| Compound | Symmetry | System | Method | Surface energy [J/m2] |
|---|---|---|---|---|
| TiPd2Sn | I4/mmm | (100) surface, 8.5 Å film | PET-OMat-S (machine-learned potential) | 1.24 |